Simulation summary

When a C atom (in C8H21HfN2S; bonded to 2 H, N and C; one of 4 alike) of the adsorbed product of the step O-Hf(NEt2)3* + H2S → O-Hf(NEt2)2(SH)* + HNEt2 (earlier: Hf(NEt2)4 binds at O-H and loses NEt2 as HNEt2) on (101)-oriented α-cristobalite SiO2 with a single-silanol surface concentration of 4.9 × 10¹⁴ cm⁻² (θ = 0.61 nm⁻²) is calculated with PBEsol ΔSCF on r2SCAN+rVV10 geometries (remark: its lab check passed, but had no case like this; the product may have lower forms), the C 1s BE (vs. E_vac of the adsorbate-free surface, one-point calibration to experiment) is 290.51 eV.

We ran transition-state theory on HSE06-D3(BJ)//r2SCAN+rVV10 with a ωB97M-V cluster correction on the reaction BCl3(g) → BCl2* + Cl* (dissociative adsorption) at two bonded surface atoms (bare Ge and bare Ge) on otherwise hydrogen-covered germanium (110) surface (slab model with a 1.36 nm² lateral cell) (remark: r2SCAN+rVV10 missed its lab check on barriers; a barrierless path may exist) and found that its log10(rate/s⁻¹) per free site from the gas at 1 Torr, 300 °C is 4.0, its log10(rate/s⁻¹) per free site from the gas at 1 Torr, 400 °C is 3.7, its log10(rate/s⁻¹) per free site from the gas at 1 Torr, 500 °C is 3.5, its log10(k/s⁻¹) from the adsorbed state at 300 °C is 10.9, its log10(k/s⁻¹) from the adsorbed state at 400 °C is 11.1 and its log10(k/s⁻¹) from the adsorbed state at 500 °C is 11.2.

We ran rev-vdW-DF2//r2SCAN+rVV10 on the ligand transfer F* + TaCl5 → Cl* + TaFCl4, which hands Cl to a top Al atom (originally bonded to 3 O and 3 F) on F-terminated α-Al2O3(0001) (15.3 F/nm²) (periodic surface cell, 1.37 nm² in area) (remark: r2SCAN+rVV10 missed its lab check on barriers; a lower path may exist; a surface atom is also pulled from its site) and found that its intrinsic barrier from the adsorbed state is 2.10 eV, its energy of the transition state relative to the isolated reactants is 1.82 eV and its reverse barrier height referenced to an intermediate is 0.31 eV.

When the reaction Si-O + HBr → Si-Br + H-O of one molecule with one Si-O bond in amorphous SiOₓ with x = 1.75 (modelled as Si40O70) (at one 1.64 Å bond picked for a low product, with the attacked Si bonded to 4 O, and the leaving O to 2 Si at an angle of 128° to the bond, with the molecule beside it, before it reacts) is calculated with r2SCAN+rVV10 (remark: the glass is a bond-switching model), the distance of the departing oxygen atom from the attacked silicon atom is 1.63 Å, the d(Si–Br) between the attacked atom and the Br from the molecule is 3.57 Å, the distance between the attacking molecule's bromine and the transferring hydrogen is 1.43 Å and the distance between the leaving O and the transferred H is 4.30 Å.